First-principles data

Ga4AlInN2As4 (No. 1) by DFT (r2SCAN) -> average nearest-neighbor distance for indium atoms 2.175 Å
In4GaAlNP5 (No. 8) by DFT (r2SCAN) -> average nearest-neighbor distance for indium atoms 2.350 Å, average nearest-neighbor distance for gallium atoms 2.245 Å
InGa2NPAs (No. 1) by DFT (r2SCAN) -> average nearest-neighbor distance for indium atoms 2.181 Å
AlIn3N2PAs (No. 8) by DFT (r2SCAN) -> average nearest-neighbor distance for indium atoms 2.234 Å, average nearest-neighbor distance for aluminum atoms 1.866 Å